Calculated properties

crystal, symmetry, system, method, remark, result
β-Ga2O3, "C2/m, #12", "C(O) center, Wyckoff 4i, x = 0.5, y = 0, z = 0.76, growth conditions giving the defect its lowest formation energy", r²SCAN with HSE06 band edges, further charges may be stable, formation energy at the VBM for charge state -2 12.10 eV
WSb2O6, "P-1, #2", "Nb(W) center, Wyckoff position 2i (0.27, 0.77, -0.0)", r²SCAN with HSE06 band edges, further charges may be stable, E(0/-1) - E_VBM 0.56 eV; E_CBM - E(0/-1) 1.88 eV
Zn2SiO4 phase III, -, Eu(Zn) center, r²SCAN with HSE06 band edges, -, 0–0 transition energy for hole capture starting from charge state 0 2.89 eV; structural relaxation energy after a defect of charge 0 captures a hole 0.65 eV; average vibrational quantum for hole capture by a center of charge 0 65 meV; lower bound on the HR factor for hole capture at charge 0 9.9; classical barrier for nonradiative hole capture in charge state 0 1.93 eV; luminescence band maximum for radiative capture of a hole by the defect with charge 0 2.24 eV
alpha-AlF3, -, Cu(i) center, hybrid DFT (HSE06), -, E(+2/+1) - E_VBM 2.88 eV; E_CBM - E(+2/+1) 7.64 eV; E(+1/0) - E_VBM 9.01 eV; E_CBM - E(+1/0) 1.51 eV; E(0/-1) - E_VBM 9.28 eV; E_CBM - E(0/-1) 1.24 eV
YMgAl, "P-62m, #189", "(0001) surface, Mg3Al2-terminated, with Y3Al beneath", DFT (r2SCAN), -, electron work function 3.74 eV
FeAl2F9, "P-3m1, #164", "(0001) surface, terminated by half a plane of F, with Al beneath", r²SCAN+U, -, sphere-integrated magnetic moment of the topmost iron atoms 4.02 Bohr magnetons
monoclinic HfO2, -, N(O)-Si(Hf) associate, hybrid DFT (HSE06), N_O–Si_Hf(+5) can rearrange into a lower defect, net magnetic moment of the defect with charge +5 0 Bohr magnetons
Sb2(SO4)3, "P21/c, #14", Cu(i) center, r²SCAN with HSE06 band edges, -, "ZPL (e⁻ capture at q = +2) 3.70 eV; dFC (electron capture, initial charge state +2) 1.11 eV; mean phonon energy Eph for capture of an electron by the +2 charge state 68 meV; classical nonradiative multiphonon (NMP) barrier for electron capture in charge state +2 1.52 eV; free-to-bound emission peak (radiative electron capture, initial q = +2) 2.59 eV; PL band width W(300 K) for electron capture by the +2 state 0.70 eV"
ordered Ga0.875Al0.125P, "F-43m, #216", "Va(P) center, 16e site (0.88, 0.88, 0.88)", DD-RSH-CAM, further charges may be stable, E(-1/-3) - E_VBM 2.05 eV; E_CBM - E(-1/-3) 0.28 eV
YCuS2, "Pnma, #62", Cu(Y) center, DD-RSH-CAM, further charges may be stable, E(-1/-2) - E_VBM 1.61 eV; E_CBM - E(-1/-2) 1.49 eV
BaPtSi3, "I4mm, #107", "(100) surface, BaPtSi3-terminated, with BaPtSi3 beneath", DFT (r2SCAN), -, "shift of the outer Ba atoms toward the vacuum, relative to the slab midplane 0.21 angstrom; shift of the outer Pt atoms toward the vacuum, relative to the slab midplane -0.23 angstrom"
NaZnPO4, P21/c, "Zn vacancy, in the growth that favours it most", r²SCAN with HSE06 band edges, -, formation energy at the VBM for charge state +2 3.66 eV; formation energy at the VBM for charge state -1 4.98 eV; formation energy at the VBM for charge state -2 7.62 eV